DFT results

[hybrid DFT (HSE06)] (100) Ru2 Si2 Zr1 surface in I4/mmm, #139, 6.1 Å film: vacuum work function = 4.68 eV
[r²SCAN+D3(BJ)] Sb3 Sc1 Se3 Te3 in Cm, #8, neutral Te vacancy defect (site 1 of 3), 30-atom cell, from the pure elements: ΔE_f = 1.65 eV
[HSE03] Mg2TiGa in P4/mmm: density of electronic states g(E) within roughly 0.4 eV on either side of the Fermi level = 0.465 states/eV per atom
[r²SCAN-L] Ca2 Cu1 Ga4 Pt3 in P-4m2, #115, neutral Ga-on-Pt antisite defect (4-fold site), 30-atom cell, from the pure elements (remark: doubtful: it includes the strain energy of another functional's geometry): ΔE_f = 1.01 eV
[rMS-RPBEl] ordered K0.4Li0.6I in C2/m, #12, Mg on the Li site (4-fold site), 1 in 9: cell spin magnetic moment = 0.997 μB, largest on-site spin moment = 0.162 μB
[hybrid DFT (HSE06)] (10-10) Co4 Fe1 surface in P-3m1, #164, 8.5 Å film (remark: doubtful: it includes the strain energy of another functional's geometry): γ_surf = 1.69 J/m^2
[hybrid DFT (HSE06)] Pb3SnSe2Te2 in Cm, (010) surface, 8.8 Å film: nearest-neighbor distance averaged over all atoms = 2.872 Å, vertical distance between the film's topmost and bottommost nuclei = 6.981 Å, min. internuclear distance = 2.735 Å
[r²SCAN+SOC] fluorite-type PtSn2 in Fm-3m, Be substituting for Pt, 1 in 8: density of electronic states g(E) within roughly 0.4 eV on either side of the Fermi level = 0.337 states/eV per atom